According to DFT-r2SCAN, a neutral zirconium-on-palladium antisite defect (Zr_Pd) in Zr4CoPd (space group P4/mcc, #124) (cell size N_atoms = 24) has an avg. 1NN radial relaxation around the defect (+ outward, − inward) of 0.078 angstrom and a largest displacement of a host atom of 0.095 angstrom.